| Crystal | Case | Theory | Remark | Result |
|---|---|---|---|---|
| hydroxylated anatase TiO2(001), with 4.7 terminal OH per nm² | C atom (bonded to 3 H and S) of intact adsorbed MeSH, coverage 0.78 per nm² | HSE06 ΔSCF on r2SCAN+rVV10 geometries | not checked against measurements; the real surface's full reconstruction is left out | core-level C 1s binding-energy shift (relative to C bonded to 3 H and S in gaseous MeSH) -0.72 eV |
| OH/H-terminated Si₀.₅Ge₀.₅(100) (OH on Si and H on Ge of each dimer, alternating sides along the row) | C atom (in C2H4; bonded to 2 H and C, and to Si of the surface) of reacted C2H4 (inserted into a surface Ge-Si bond), at a coverage of 0.82/nm² | HSE06 ΔSCF on r2SCAN+rVV10 geometries | not checked against measurements; one random arrangement of the alloy; other products may be lower | C 1s XPS chemical shift referenced to the C atom bonded to C and 2 H in the free C₂H₄ molecule -2.38 eV |
| hydroxylated (1̄11) face of monoclinic-phase HfO₂ bearing 2.3 terminal and 2.3 bridging OH groups per square nanometer | C atom (in C2H6In; bonded to 3 H and In; one of 2 alike) of the adsorbed product of the step O-H* + InMe3 → O-InMe2* + CH4, at a coverage of 0.76/nm² | HSE06 ΔSCF on r2SCAN+rVV10 geometries | not checked against measurements; the product may have lower forms | ΔEB(C 1s) relative to gas-phase TMIn (C bound to 3 H and In) -0.47 eV |
| α-cristobalite SiO₂ (101) with silanol number αOH = 4.9 nm⁻² (single silanols) | C atom (in C5H14OSbSiTe; bonded to 3 H and Si; one of 3 alike) of the adsorbed product of the step O-Sb(OEt)2* + Te(SiMe3)2 → O-Sb(OEt)(Te(SiMe3))* + SiMe3(OEt) (earlier: Sb(OEt)3 binds at O-H and loses OEt as EtOH), at a coverage of 0.61/nm² | HSE06 ΔSCF on r2SCAN+rVV10 geometries | not checked against measurements; the product may have lower forms; less sure, as electrons probably drifted into a level that the hole pulls down | core-level C 1s binding-energy shift (relative to C bonded to 3 H and Si in gaseous Te(SiMe3)2) -0.01 eV |
| cubic diamond (carbon) | S(C)–Mg(C), charge -2, atom: C with 2 C at 1.42 Å, 1 Mg at 1.81 Å and 1 S at 1.83 Å, 1.8 Å from the defect | HSE06 ΔSCF on r2SCAN geometries | such values missed their lab check; one k-point can split like atoms by about 0.3 eV | C 1s XPS chemical shift relative to the defect-free host -6.42 eV |
| hydroxylated wurtzite ZnO(0001) with a bridging OH density of 5.6 × 10¹⁴ cm⁻² | C atom (bonded to O and Mo, and to O of the surface) of intact adsorbed Mo(CO)6, at a coverage of 0.92/nm² | r2SCAN ΔSCF on r2SCAN+rVV10 geometries | not checked against measurements; the slab has an unscreened polarization field; a bond of the surface opens; less sure, as electrons probably drifted into a level that the hole pulls down | C 1s XPS binding-energy shift w.r.t. C bonded to O and Mo in gas-phase hexacarbonylmolybdenum(0) -3.69 eV; final-state (screening) part of the C 1s shift (relative to C bonded to O and Mo in gaseous hexacarbonylmolybdenum) -1.48 eV |
| pristine (0001) facet of β-phase Si₃N₄ | C atom (bonded to H and 2 O, and to N of the surface) of intact adsorbed HCOOH, at a coverage of 0.67/nm² | HSE06 ΔSCF on r2SCAN+rVV10 geometries | not checked against measurements; the surface is metastable, as it has a lower form; at best metastable, as a reacted form is lower | C 1s core-level shift relative to C bonded to H and 2 O in gas-phase HCOOH -1.21 eV |
| surface-hydroxylated (0001) α-Al₂O₃ (areal density of bridging OH = 15.3 nm⁻²) | C atom (in a molecule with no bond to the surface; bonded to 3 H and C; one of 2 alike) of intact adsorbed SiMe3(NEt2), at a coverage of 0.73/nm² | r2SCAN ΔSCF on r2SCAN+rVV10 geometries | not checked against measurements | core-level C 1s binding-energy shift (relative to C bonded to 3 H and C in gaseous SiMe3(NEt2)) -0.61 eV; initial-state part of the C 1s shift (relative to C bonded to 3 H and C in gaseous SiMe3(NEt2)) 0.07 eV; final-state (screening) part of the C 1s shift (relative to C bonded to 3 H and C in gaseous SiMe3(NEt2)) -0.68 eV |